Simulation summary

| Crystal | Symmetry | Case | Theory | Remark | Result |
|---|---|---|---|---|---|
| clean (-111) face of HfO2 in the monoclinic phase | - | Ta atom (in C8H24N4Ta; bonded to 4 N, and to 2 O of the surface) of the adsorbed product of the step Ta(NMe2)5 → Ta(NMe2)4* + NMe2*, surface coverage 0.76 nm⁻² | r2SCAN ΔSCF on r2SCAN+rVV10 geometries | not checked against measurements; the product may have lower forms; less sure for a transition metal in a compound | initial-state part of the Ta 4f7/2 shift (relative to Ta bonded to 5 N in gaseous Ta(NMe2)5) 2.31 eV |
| single Pd adatom on a (1×1) Pd monolayer on Cu(100) | - | - | r2SCAN+rVV10 | this method missed its lab check on metal adatoms; the adatom is partly embedded, or the surface buckles under it; the added element's arrangement is assumed | adsorption energy relative to the free atom (negative = bound) -3.694 eV |
| first transition state in the aqueous cleavage of the Si-Si bond of SiH3-SiH3 (a cluster model of silicon) by OH⁻ | - | 6 further explicit waters, etchant at 1 mol/L, associative path; at this point: Si-O forms and H transfer | ωB97M-V/SMD//B3LYP-D4 | - | Si–Si(leaving group) Wiberg bond index 0.99; IAO charge on the central Si atom 0.45 e; IAO partial charge of the leaving silicon atom 0.36 e; WBI of the forming Si–O bond 0.18 |
| dissociation of adsorbed HCHO into adsorbed CH2 and O on C2H5-precovered Ru(0001) (5.9 C2H5 per nm²) | - | A = 1.02 nm² | RPBE//rev-vdW-DF2 | the reactant is unbound in this method, so this means little | activation energy from the adsorbed reactant 0.96 eV |
| non-crystalline In-Zn oxide of metal composition In:Zn = 5:1 | - | O atom (bonded to 3 In at 2.13 to 2.17 Å), defect-free, melt-quenched sample 6 | HSE06 on r2SCAN geometries | such values missed their lab check; a learned potential made the glass | ¹⁷O C_Q 3.24 MHz |
| HfC | Fm-3m | Ga migration by the vacancy mechanism, on Hf's site, paired with a vacancy of Hf | DFT-r2SCAN | - | net atomic charge of Ga from Bader analysis, lowest-energy state 1.12 e; magnetic moment of Ga in the lowest-energy state 0.03 μB; ΔV_rel (ground state) 0.3 Å^3; nearest gallium-carbon separation in the lowest-energy state 2.11 Å |
| GaAl7N8 | Cm | interstitial Ar, an ordered alloy | DFT-HSE06 | this charge state isn't settled | distance between Ar and its nearest neighbor Al in the +4 charge state 2.40 Å; distance between Ar and its nearest neighbor Al in the +2 charge state 2.26 Å; distance between Ar and its nearest neighbor N in the +1 charge state 2.06 Å; distance between Ar and its nearest neighbor Al in the 0 charge state 2.07 Å; distance between Ar and its nearest neighbor Al in the -2 charge state 2.09 Å |
| Zr | P63/mmc | dissolved Cd | PBEsol on r2SCAN geometries | the same calculation in r2SCAN missed its lab check on differences between solutes | activation energy for vacancy-mediated diffusion at equilibrium, referenced to the most stable site 2.90 eV |
| isolated Sn adatom at a close-packed step edge of W(110) | - | - | transition-state theory on r2SCAN+rVV10 | this method missed its lab check on barriers; the slab's magnetism may be an artefact | per-path rate constant for interlayer hopping down the step at 25 °C 0.28 s⁻¹; per-path rate constant for interlayer hopping down the step at 100 °C 110 s⁻¹; per-path rate constant for interlayer hopping down the step at 250 °C 95000 s⁻¹; per-path rate constant for interlayer hopping down the step at 400 °C 4.1e+06 s⁻¹ |
| N on Si's site with added H near the interface of HfO2 on Si(001) | - | 8.2 Å into the Si from interface 2, the lower (001) face of Si against HfO2 | DFT-HSE06 | one site in one model | net spin magnetic moment in charge state +1 1 μB; maximum on-site spin moment from Hirshfeld partitioning, on Si, charge state +1 0.44 μB |
| h-BN | P63/mmc | Si on B's site next to Si on B's site, at the measured lattice, charge +1, spin 1/2, about C1 symmetry, nucleus: N with 2 B at 1.43 to 1.44 Å and 1 Si at 1.70 Å, 1.7 Å from the atom with the most spin | r2SCAN on HSE06 geometries | in a test radical the isotropic part was over 25% off the all-electron value | ¹⁴N isotropic hyperfine coupling constant 20.8 MHz; ¹⁴N anisotropic hyperfine constant b (A∥ = a + 2b) 3.22 MHz |
| hexagonal niobium disilicide | P6222, hexagonal | Cr hopping between interstitial positions | PBEsol on r2SCAN geometries | not checked against measurements | activation energy for migration in the [001] direction 1.67 eV; 3D migration barrier 1.82 eV; transition-state solution energy of Cr, highest saddle, vs. elemental bulk Cr 4.48 eV |
| α-cristobalite SiO2(101) surface with 4.9 single silanol groups per nm² | - | band of the Si-H stretch of SiH bonded to two N and O (one mode per cell) at the reacting site after the step O-SiMe3* + SiH(NMe2)3 → O-SiH(NMe2)2* + SiMe3(NMe2) (earlier: SiMe3(NMe2) binds at O-H and loses NMe2 as HNMe2), simulation cell of 1.6 nm² | rev-vdW-DF2 | not checked against measurements; the product may have lower forms | per-cell infrared absorption intensity for light polarized normal to the surface 0.1 km/mol |
| amorphous InGaZnO4 with 6.9×10¹⁴ OH/cm² | - | reaction O-SiCl3* + H2O → O-SiCl2(OH)* + HCl (co-reactant's ligand exchange; following O-H* + SiCl4 → O-SiCl3* + HCl; the grafted Si is bonded to one O of the surface), surface supercell of 1.16 nm² | transition-state theory on rev-vdW-DF2//r2SCAN+rVV10 | r2SCAN+rVV10 missed its lab check on barriers; a lower path may exist; one patch of a glass that a learned potential made | lg(r/s⁻¹) per free surface site, gas → TS, 1 Torr, 100 °C -6.3; lg(r/s⁻¹) per free surface site, gas → TS, 1 Torr, 200 °C -4.8; lg(r/s⁻¹) per free surface site, gas → TS, 1 Torr, 300 °C -3.8; lg(r/s⁻¹) per free surface site, gas → TS, 1 Torr, 400 °C -3.1; log10 of the surface reaction rate constant in s⁻¹, starting from the adsorbed state, at 100 °C -4.3; log10 of the surface reaction rate constant in s⁻¹, starting from the adsorbed state, at 200 °C -0.8 |
| uncoated beta-Mo2N(001) | - | ordered monolayer of the carboxylic acid C9H18O2 (R-COOH → RCOO* + ½ H2, R = octyl), areal density 5.54 nm⁻², 1-molecule supercell | r2SCAN+rVV10 on rev-vdW-DF2 geometries | not checked against measurements; r2SCAN+rVV10's magnetism here may be an artefact; the uncoated surface has a lower, rebuilt form | average reaction energy per adsorbate (uncoated surface and gas as reference, negative = favourable) -3.24 eV |
| zinc-blende gallium arsenide | F-43m, cubic | N replacing As paired with Te replacing As, charge state +1, Cs symmetry | HSE06 at r2SCAN's lattice | - | mean bond length d_N–Ga from the defect N to its 4 nearest Ga atoms (64-atom host supercell, 1×1×1 k-mesh) 2.068 Å |
| thermal ALD process for CoSi2 with Co(CH2CHCH2)(CO)3 as the first precursor and SiH4 as the second reactant on Co- and Si-co-terminated CoSi2(110) | - | doses: 10 Pa for 2 s then 100 Pa for 10 s, with 5 s purges | a mean-field microkinetic model on optB88-vdW//rev-vdW-DF2 (worse than guessing on published processes) | this model missed its lab check; the model has no sink for the precursor's carbon, so any that stays limits growth; no growth of CoSi2, with solid C favoured; that may be false, as this functional puts deposition too far uphill | net areal density of Co atoms added per cycle at 200 °C 0.00 atoms/nm²; net areal density of Si atoms added per cycle at 200 °C 0.00 atoms/nm²; net areal density of Co atoms added per cycle at 300 °C 0.00 atoms/nm²; net areal density of Si atoms added per cycle at 300 °C 0.00 atoms/nm² |
| gaseous RuOCl4 | - | name: tetrachlorooxoruthenium | G0W0@ωB97X-D3(BJ)//ωB97X-D3(BJ) | not checked against measurements | vertical ionization energy from occupied level 7 (counted from the HOMO, degenerate levels as one) 13.6 eV; vertical ionization energy from occupied level 8 (counted from the HOMO, degenerate levels as one) 14.3 eV; vertical ionization energy from occupied level 9 (counted from the HOMO, degenerate levels as one) 15.2 eV; vertical ionization energy from occupied level 10 (counted from the HOMO, degenerate levels as one) 17.0 eV; vertical ionization energy from occupied level 11 (counted from the HOMO, degenerate levels as one) 17.4 eV; vertical ionization energy from occupied level 12 (counted from the HOMO, degenerate levels as one) 25.1 eV |
| alpha-alumina | R-3c, rhombohedral | Rh at an interstitial site, charge 0, spin 1/2, about C1 symmetry, nucleus: O with 4 Al at 1.82 to 2.20 Å and 1 Rh at 2.10 Å, 2.1 Å from the atom with the most spin | PBEsol on HSE06 geometries | - | ¹⁷O A_iso -32.9 MHz; uniaxial hyperfine constant b of the oxygen-17 nucleus (A∥ = a + 2b) -11.6 MHz; ¹⁷O quadrupolar coupling constant CQ 1.58 MHz; site spin magnetisation (Voronoi-cell integration) 0.071 electrons |
| otherwise H-covered Si(001)-2×1 | - | band of the antisymmetric Si-C stretch of C bonded to four Si (mixed with the rock of SiH3 bonded to C; the higher in wavenumber of 2 such; 2 modes per cell) at the reacting site after the step Si2H6(g) → SiH3* + SiH3* (at the two atoms of one dimer (bare Si and bare C)), 2.4 nm² cell | rev-vdW-DF2 | the product may have lower forms | ω_harm (intensity-weighted mean) 693 cm-1 |
| H/InN(0001), with the reaction site excluded from the H coverage | - | reaction GaCl3(g) + NH2* → NH(GaCl2)* + HCl(g) (exchange with a surface group; the two bonds swap partners) at a surface In atom, fractional H surface coverage 0.75, In-H at a neighbouring site, slab supercell with 1.30 nm² surface area per side | RPBE//r2SCAN+rVV10 | not checked against measurements; the surface rearranged as it relaxed | precursor-state adsorption energy before reaction (negative = bound) -1.27 eV |
| polar orthorhombic (Pca21) HfO2 with Mg on 6.25% of the cation sites and compensating vacancies on 3.12% of the O sites | - | (001) film at -2% biaxial strain, one quasi-random Hf30Mg2O62 cell, uniform polarization reversal through the tetragonal structure | HSE06 on r2SCAN+rVV10 geometries | the tetragonal structure is distorted | theoretical bandgap (at the transition state) 5.84 eV |
| hexagonal vanadium disilicide | P6222, hexagonal | He hopping between interstitial positions, [001] direction (fastest transport), He partial pressure 1 bar, extrapolated from infinite dilution, compounds not considered | r2SCAN+rVV10 + harmonic transition-state theory on rescaled r2SCAN geometries and vibrations | not checked against measurements; rough, as the barrier is comparable to kT; reaching this path from the most stable site may cost more | common logarithm of the permeability coefficient in atoms per metre per second at 100 °C -56.8; common logarithm of the permeability coefficient in atoms per metre per second at 400 °C -24.3; common logarithm of the permeability coefficient in atoms per metre per second at 800 °C -9.2 |
| SiO2/Al0.25Ga0.75N structure with polar interfaces | - | Al atom (bonded to 4 N at 1.79 to 1.90 Å; 1.8 Å from the defect's centre; 1.5 Å into the Al0.25Ga0.75N from the interface at the N face (000-1) of Al0.25Ga0.75N) at an N dangling bond (backed by two Ga and one Al) (charge -1; 1.0 Å into the Al0.25Ga0.75N from the interface at the N face (000-1) of Al0.25Ga0.75N) in a stack | PBEsol ΔSCF on HSE06 geometries | atoms' shifts narrowly missed their lab check; one small model of the interface; the frozen core made Al's shifts 12% off in test molecules | defect-induced shift in the Al 2p binding energy of the same atom -1.10 eV; initial-state part of the defect-induced Al 2p BE shift (same atom, with vs. without the defect) -1.06 eV; Al 2p chemical shift due to final-state effects, relative to the same atom in the defect-free system -0.04 eV |
| hexagonal vanadium nitride | P-6m2, hexagonal | vacancy-mediated Mn diffusion, substituting for N, as a complex with a vacant N site | RPBE on r2SCAN geometries | not checked against measurements | binding energy of the solute–vacancy pair (positive values mean binding) 0.42 eV |
| Pd_Mo defect in a free-standing 2H-MoTe2 monolayer | - | - | r2SCAN+rVV10 | such values missed their lab check | (2-/-) defect level below the bottom of the conduction band -0.32 eV |
| SiH2I2* dissociation to SiH2I* + I* on the (112) face of Si-terminated tetragonal WSi2 carrying 9.6 CO per nm² | - | A = 1.24 nm² | rev-vdW-DF2 | not checked against measurements; the surface itself rearranges; the layer rearranges into a lower form than its reference; an adsorbed state may be short-lived; the layer has a lower arrangement that the search missed; the search may have missed a lower arrangement of the layer; may include a further rebuilding of the surface; the layer is metastable | surface reaction energy ΔE, each adsorbate in its own cell -1.57 eV |
| non-crystalline Ga-Zn oxide of metal composition Ga:Zn = 1:5 | - | O atom (of a hydroxyl; neighbours Zn at 1.94 Å (which has 4 O), Zn at 2.01 Å (4 O), Zn at 2.10 Å (4 O); H at 0.994 Å; 0.99 Å from the defect) at interstitial H (charge +1; as a hydroxyl; nearest metals Zn at 2.5 Å, Ga at 2.5 Å, Zn at 2.5 Å, Zn at 2.6 Å and Zn at 2.7 Å), broadened by 1 eV, energy scale aligned to the experimental peak of ZnO | r2SCAN with half a core hole | not checked against measurements; a learned potential made the glass | O K-edge absorption intensity at the top of peak 1 of 3 (as a cross section) 0.70 Mb; O K-edge XAS peak cross-section (peak 2 of 3) 1.60 Mb; O K-edge XAS peak height (absolute cross section, 3rd of 3 peaks) 0.56 Mb |
| acetylacetone (enol) adsorbed on amorphous Si3N4 with 4.3 F and 4.3 NH per nm² | - | coverage 0.86 × 10¹⁴ cm⁻², molecular state | rev-vdW-DF2//r2SCAN+rVV10 | not checked against measurements; one small patch, and a learned potential made the glass; the surface is metastable, as it has a lower form | Ead (negative values indicate attraction to the surface) -0.75 eV |
| zinc-blende SiGe | F-43m | P on Si's site next to a vacancy of Ge, an ordered alloy, net spin 0 μB at charge -1 and 1 μB at charge -2 | HSE06 + one-dimensional multiphonon theory | the same atoms are lower as another defect; such values missed their lab check badly, and real capture can be far faster | direct non-radiative multiphonon capture cross-section for electrons at 300 K, defect initially in charge state -1 7.3e-17 cm²; direct non-radiative multiphonon capture cross-section for electrons at 150 K, defect initially in charge state -1 3.1e-17 cm²; direct non-radiative multiphonon capture cross-section for electrons at 450 K, defect initially in charge state -1 9.5e-17 cm²; direct multiphonon rate coefficient for electron capture at T = 300 K into the defect with initial charge q = -1 1.5e-09 cm³/s; Eσ for electron capture near 300 K, initial charge state q = -1 0.02 eV |
| rutile germanium dioxide | - | Sc replacing Ge | DD-RSH-CAM | less sure for a partly filled d or f shell; a charge may not be stable; the host's gap may be too wide; this method missed its lab check | (0/+) defect level above the top of the valence band 1.20 eV; donor ionization energy (0/+) 4.00 eV; acceptor ionization energy (-/0) 1.42 eV; (-/0) defect level below the bottom of the conduction band 3.77 eV |
| H3PO4-assisted hydrolysis of the Si–H bond in Si(OH)3-H in aqueous solution | - | microsolvated by 3 extra waters, 1 mol/L etchant, associative route | ωB97M-V/SMD//B3LYP-D4 | this method missed its lab check | relative electronic energy of the pre-reactive complex (separated reactants set to zero) -40.1 kJ mol⁻¹; electronic energy of the first transition state (Si-O bond formation) relative to the separated reactants -0.8 kJ mol⁻¹; electronic energy of INT (adduct) relative to infinitely separated reactants -8.0 kJ mol⁻¹; electronic energy of the second transition state relative to the separated reactants (Si-H breaks and 4 H transfers) 56.2 kJ/mol; ΔE_elec of the product complex vs. separated reactants -97.6 kJ mol⁻¹ |